Crystal  Symmetry  Case  Theory  Result  observed
trigonal Ge2In2TiV3  P3m1  -  DFT (PBEsol)  E_form 0.07 eV per atom  -
monoclinic ordered Hf0.5Zr0.5VSe4  P2/m  at 1 gigapascals  rev-vdW-DF2  density of states N(E) averaged over approximately E_F ± 0.4 eV 0.514 states/eV per atom; degree of spin polarisation around E_F 55.74 %; max. atomic spin moment m_s 1.208 μB  -
monoclinic AuInSb4Sn4  P2  -  PET-OMat-S (machine-learned potential)  V/N 28.0 Å3/atom  -
alpha-aluminum fluoride  -  -  DFT (PBEsol)  computed min. direct gap 7.667 eV  band gap 11.0 eV (approximate value)